DFT results

Within rev-vdW-DF2, SrMgGaGe2 in I-4m2 is found to have an average DOS within approximately ±0.2 eV of the Fermi level of 0.308 states/eV per atom. The neutral V_B defect (site 1 of 3) in Ti3WMo2B4 in Amm2, No. 38 (30-atom cell, from the pure elements) was studied in OFR2 (remark: doubtful: it includes the strain energy of another functional's geometry), where its E_f equals 2.8 eV.